{"formula": "hexagonal NaBaAs", "sg": "P-62m, No. 189", "xc": "MS-B86bl", "computed minimum direct band gap [eV]": 1.120}
{"formula": "rhombohedral InTlF₆", "sg": "R-3, No. 148", "case": "same cell size and shape as InRhF₆", "xc": "PBEsol", "average electron effective mass [m_e]": 0.48}